Simulation summary

Zn₃Mo₂O₈(TeO₃) in C2/m, monoclinic
functional: r²SCAN+U
net magnetization: 0.00 Bohr magnetons per atom

Nb13In3 in Fm-3
functional: r²SCAN
net magnetization: 0.00 Bohr magnetons per atom

Er₃TlN in Pm3̄m, cubic
functional: r²SCAN
remark: 4f moments left out
net magnetization: 0.00 Bohr magnetons per atom

SrNdCrO₄ in I4mm, tetragonal
functional: HSE
remark: 4f moments left out
net magnetization: 0.00 Bohr magnetons per atom

Cs₂Cu₂TiTe₄ in C222, orthorhombic
functional: r²SCAN+rVV10
net magnetization: 0.00 Bohr magnetons per atom

GeAs₃Se₆ in R3, rhombohedral
functional: rev-vdW-DF2
net magnetization: 0.00 Bohr magnetons per atom

Mg₂VN₃ in Cmc2₁, orthorhombic
functional: r²SCAN
net magnetization: 0.00 Bohr magnetons per atom

La2Te in Pnma
functional: GGA-PBEsol
net magnetization: 0.00 Bohr magnetons per atom

ErRh₂CuB in P4/mmm, tetragonal
functional: r²SCAN
remark: 4f moments left out
net magnetization: 0.00 Bohr magnetons per atom

AgZn₂InTe₄ in I4̄, tetragonal
functional: r²SCAN+rVV10
net magnetization: 0.00 Bohr magnetons per atom

anti-K2NiF4-type Ba₄As₂O
functional: r²SCAN
net magnetization: 0.00 Bohr magnetons per atom

aluminium antimonide
functional: r²SCAN
net magnetization: 0.00 Bohr magnetons per atom